DFT results

At the r2SCAN and r2SCAN+rVV10 level, Cd3BeSe4 (space group P-43m) shows a largest ω_LO among the polar modes of 446 cm-1.

According to r²SCAN, Cd4Te3S (space group Pmm2) has a S rms displacement ⟨u²⟩^(1/2) per Cartesian component at 0 K of 5.5 pm, a S rms displacement ⟨u²⟩^(1/2) per Cartesian component at room temperature of 13.0 pm, a Cd rms displacement ⟨u²⟩^(1/2) per Cartesian component at 0 K of 4.9 pm, a Cd rms displacement ⟨u²⟩^(1/2) per Cartesian component at room temperature of 15.7 pm, a Te rms displacement ⟨u²⟩^(1/2) per Cartesian component at 0 K of 4.3 pm and a Te rms displacement ⟨u²⟩^(1/2) per Cartesian component at room temperature of 13.7 pm.

According to r2SCAN+rVV10 and HSE06, Pu(SO4)(TeO3) (space group P21/c) has a largest ω_LO among the polar modes of 1264 cm-1.

At the r2SCAN + SOC level, CuBSe2 (space group C2/m) (remark: The undoped crystal's own electrons and holes change the coefficient by 10 μV/K or more up to 10²¹ per cm³ at 300 K, up to 10²¹ at 600 K and up to 10²¹ at 900 K, and the second set's often at heavier doping and lower temperature too. Those values hang on the overlap, and on giving electrons and holes the same relaxation time. r2SCAN can close a real gap) shows an undoped electrical conductivity over relaxation time along the best-conducting direction at room temperature of 290 ×10¹⁸ per Ω m s, an undoped electrical conductivity over relaxation time along the best-conducting direction at 600 K of 300 ×10¹⁸ per Ω m s, an undoped electrical conductivity over relaxation time along the best-conducting direction at 900 K of 320 ×10¹⁸ per Ω m s, an undoped σ/τ along the second-best conducting axis at room temperature of 55 ×10¹⁸ per Ω m s, an undoped σ/τ along the second-best conducting axis at 600 K of 58 ×10¹⁸ per Ω m s and an undoped σ/τ along the second-best conducting axis at 900 K of 61 ×10¹⁸ per Ω m s.

According to r²SCAN, Li2ZnSiO4 (space group Pmn21) (at 600 K) has a lattice thermal conductivity along the a axis within a single 100 nm grain of 5.9 W/(m·K), a b-axis lattice thermal conductivity of a single 100 nm grain of 3.1 W/(m·K) and an intragranular κ_lat along the c axis (grain size 100 nm) of 4.7 W/(m·K).

According to r2SCAN+rVV10, zirconium molybdate (space group C2/m) has a Zr RMS displacement per axis at 0 K of 0.038 Å, a Mo RMS displacement per axis at 0 K of 0.037 Å and an O RMS displacement per axis at 0 K of 0.066 Å.

According to r2SCAN+U and HSE06, Ag2VO(P2O7) (space group P21/c) has a largest ω_LO among the polar modes of 1211 cm-1.

At the HSE06 level, Mn2Sn3O8 (space group C2/m) shows a high-frequency relative permittivity of 3.63, a refractive index of 1.90, a birefringence of 0.120, a reflectance in the transparent region below the gap of 0.097 and an electronic polarizability α_e of 18.8 Å³ per formula unit.